ZrMo₃N₄ (space group P3̄m1), shear strain of +2.25% between the [11̄00] and [0001] directions / r2SCAN meta-GGA / N(E) within ~0.2 eV of E_F: 0.374 states/eV per atom / strain energy: 4.186 meV per atom / stress in shear: 5.658 GPa
In₄As₃N (space group P4̄3m), at the lattice parameters of In₄P₃N / LAK (remark: doubtful) / N(E) within ~0.2 eV of E_F: 0.021 states/eV per atom